First-principles data

At the r2SCAN+SOC level, electrons in GeB₃ in Imma shows a Seebeck coefficient (1e+18 cm⁻³ doping, 900 K) of -663 μV/K, a Seebeck coefficient (1e+19 cm⁻³ doping, 900 K) of -465 μV/K, a Seebeck coefficient (1e+20 cm⁻³ doping, 900 K) of -268 μV/K and a Seebeck coefficient (1e+21 cm⁻³ doping, 900 K) of -89 μV/K.